Simulation summary

## hexagonal HfIrGe (P-62m)
r²SCAN results
plasma frequency: 3.05 eV
rms Fermi velocity ⟨v_F²⟩^(1/2): 7.18 ×10⁵ m/s
ρ<sub>0λ</sub> product: 39.7 ×10⁻¹⁶ Ω m²
smallest principal plasma frequency: 0.68 eV
largest principal value of ω<sub>p</sub>: 5.19 eV
ρλ product along the best axis: 13.8 ×10⁻¹⁶ Ω m²